DFT-r2SCAN run on intermetallic BaAu3 (R-3m) finished: nearest-neighbour Au–Au distance = 2.81 Å, minimum Ba–Au interatomic distance = 3.33 Å
r²SCAN+rVV10 run on potassium sodium lithium telluride K2NaLiTe2 (Ibam) finished: minimum Li–Te interatomic distance = 2.90 Å, minimum Na–Te interatomic distance = 3.06 Å, minimum K–Te interatomic distance = 3.52 Å
DFT-r2SCAN run on yttrium nickel iridium germanide Y2NiIr4Ge3 (P-4m2) finished: minimum Ir–Ge interatomic distance = 2.40 Å, minimum Ni–Ir interatomic distance = 2.46 Å, minimum Y–Ir interatomic distance = 3.14 Å
r²SCAN+rVV10 run on K4Np3HfS8 (R-3m) finished: minimum Hf–S interatomic distance = 2.62 Å, minimum Np–S interatomic distance = 2.80 Å, minimum K–S interatomic distance = 3.12 Å
r²SCAN+rVV10 run on C13H14Cl2N4OZn (P2/c) finished: minimum N–H interatomic distance = 1.02 Å, minimum C–H interatomic distance = 1.08 Å, minimum C–O interatomic distance = 1.25 Å, minimum C–N interatomic distance = 1.34 Å, nearest-neighbour C–C distance = 1.38 Å, minimum Zn–N interatomic distance = 2.04 Å
DFT-r2SCAN run on intermetallic Ti6NbMn2 (C2/m) finished: minimum Ti–Mn interatomic distance = 2.53 Å, minimum Nb–Mn interatomic distance = 2.66 Å
DFT-r2SCAN run on intermetallic PdZn3 (I4/mmm) finished: minimum Pd–Zn interatomic distance = 2.68 Å, nearest-neighbour Zn–Zn distance = 2.69 Å
r²SCAN+rVV10 run on francium iron telluride Fr2FeTe2 (Ibam) finished: minimum Fe–Te interatomic distance = 2.67 Å, minimum Fr–Te interatomic distance = 3.79 Å
DFT-r2SCAN run on yttrium cobalt nickel germanide Y2CoNiGe4 (Amm2) finished: minimum Co–Ge interatomic distance = 2.25 Å, minimum Ni–Ge interatomic distance = 2.27 Å, minimum Y–Ge interatomic distance = 3.08 Å
DFT-r2SCAN run on chromium silicide CrSi2 (Fddd) finished: minimum Cr–Si interatomic distance = 2.45 Å
r²SCAN+rVV10 run on cesium potassium plutonium chloride Cs2KPuCl6 (P21/c) finished: minimum Pu–Cl interatomic distance = 2.71 Å, minimum K–Cl interatomic distance = 3.01 Å, minimum Cs–Cl interatomic distance = 3.46 Å
r²SCAN+rVV10 run on Cl5Cs2ORh (Cmcm) finished: minimum Rh–O interatomic distance = 1.76 Å, minimum Rh–Cl interatomic distance = 2.35 Å, minimum Cs–Cl interatomic distance = 3.46 Å
DFT-r2SCAN run on Al3F19Pb5 phase V finished: minimum Al–F interatomic distance = 1.78 Å, minimum Pb–F interatomic distance = 2.34 Å
DFT-r2SCAN run on Ca2Ir3In9 (Cmcm) finished: minimum Ir–In interatomic distance = 2.74 Å, minimum Ca–In interatomic distance = 3.22 Å
r²SCAN+rVV10 run on LaRuSb3 (Pbcm) finished: minimum Ru–Sb interatomic distance = 2.69 Å, nearest-neighbour Sb–Sb distance = 3.04 Å, minimum La–Sb interatomic distance = 3.28 Å
r²SCAN+rVV10 run on KYbGeSe4 (P21) finished: minimum Ge–Se interatomic distance = 2.32 Å, minimum Yb–Se interatomic distance = 2.90 Å, minimum K–Se interatomic distance = 3.28 Å
DFT-r2SCAN run on Al2MgPdPt2Zr3 (Amm2) finished: minimum Pd–Al interatomic distance = 2.54 Å, minimum Mg–Pd interatomic distance = 2.63 Å, minimum Pt–Al interatomic distance = 2.71 Å, minimum Zr–Pt interatomic distance = 2.80 Å, minimum Zr–Pd interatomic distance = 2.84 Å
r²SCAN+rVV10 run on C17H12FNO3 (P21) finished: minimum C–H interatomic distance = 1.08 Å, minimum C–O interatomic distance = 1.20 Å, minimum C–N interatomic distance = 1.32 Å, minimum C–F interatomic distance = 1.35 Å, nearest-neighbour C–C distance = 1.36 Å
DFT-r2SCAN run on Ta4AuSiC2 (P-6m2) finished: minimum Ta–C interatomic distance = 2.17 Å, minimum Ta–Si interatomic distance = 2.63 Å, minimum Ta–Au interatomic distance = 2.88 Å
DFT-r2SCAN run on intermetallic MoCr2 (Cmcm) finished: minimum Mo–Cr interatomic distance = 2.57 Å
r²SCAN+rVV10 run on Pd3Te8 (R-3) finished: minimum Pd–Te interatomic distance = 2.67 Å
DFT-r2SCAN run on intermetallic WIr2 (Cmcm) finished: nearest-neighbour Ir–Ir distance = 2.69 Å, minimum W–Ir interatomic distance = 2.69 Å
r²SCAN+rVV10 run on BrCs6F5 (C2/m) finished: minimum Cs–F interatomic distance = 2.80 Å, minimum Cs–Br interatomic distance = 3.40 Å
DFT-r2SCAN run on sodium lithium rhodium oxide NaLi2Rh3O6 (C2/m) finished: minimum Rh–O interatomic distance = 2.04 Å, minimum Li–O interatomic distance = 2.18 Å, minimum Na–O interatomic distance = 2.26 Å
r²SCAN+U run on manganese vanadium oxide Mn2V2O7 (P21/c) finished: minimum V–O interatomic distance = 1.70 Å, minimum Mn–O interatomic distance = 2.10 Å
DFT-r2SCAN run on calcium cobalt palladium germanide CaCoPdGe2 (I-4m2) finished: minimum Co–Ge interatomic distance = 2.43 Å, minimum Pd–Ge interatomic distance = 2.43 Å, minimum Ca–Ge interatomic distance = 3.21 Å
DFT-r2SCAN run on O6PbSnTe (P-31c) finished: minimum Te–O interatomic distance = 1.94 Å, minimum Sn–O interatomic distance = 2.07 Å, minimum Pb–O interatomic distance = 2.57 Å
DFT-r2SCAN run on intermetallic ScZn8 (I4/mmm) finished: nearest-neighbour Zn–Zn distance = 2.61 Å, minimum Sc–Zn interatomic distance = 2.81 Å
DFT-r2SCAN run on intermetallic Y7Zn3 (Amm2) finished: minimum Y–Zn interatomic distance = 2.98 Å, nearest-neighbour Y–Y distance = 3.27 Å
r²SCAN+rVV10 run on CsReBrCl3 (Ama2) finished: minimum Re–Cl interatomic distance = 2.32 Å, minimum Re–Br interatomic distance = 2.55 Å, minimum Cs–Cl interatomic distance = 3.32 Å
r²SCAN+rVV10 run on rubidium silver zirconium chloride RbAgZrCl6 (P-31c) finished: minimum Zr–Cl interatomic distance = 2.48 Å, minimum Ag–Cl interatomic distance = 2.74 Å, minimum Rb–Cl interatomic distance = 3.22 Å
r²SCAN+rVV10 run on BrCsO3U (P21/m) finished: minimum U–O interatomic distance = 1.81 Å, minimum Cs–O interatomic distance = 2.97 Å, minimum O–Br interatomic distance = 3.08 Å